Computed values

formula  space group  functional  ⟨d⟩ from the Cu site to its 8 NNs [angstrom]
Bi2CuS3F  P2_1/m, monoclinic  GGA-PBEsol  2.759